Calculated properties

In2CrO6 (I-42m) (on the lattice of In2MoO6) was studied in DFT (PBEsol), where its shear modulus (Hill average) equals 38.58 GPa, its Young's modulus (Hill average) equals 103.8 GPa, its elastic constant C11 equals 159.9 GPa, its elastic constant C12 equals 103.0 GPa and its elastic constant C13 equals 72.05 GPa.